Calculated properties

| compound | symmetry | case | method | e²Qq/h of ¹¹⁵In [MHz] | net unpaired spin inside the atomic Voronoi polyhedron [electrons] |
|---|---|---|---|---|---|
| bixbyite diindium trioxide | No. 206 | Os_In center, charge +2, spin 3/2, on the In site with 6 O at a mean 2.18 Å, about S6 symmetry, nucleus: In with 6 O at 2.11 to 2.24 Å, 3.86 Å from the atom with the most spin, mean of 6 alike | r2SCAN on HSE06 geometries | -133 | 0.003 |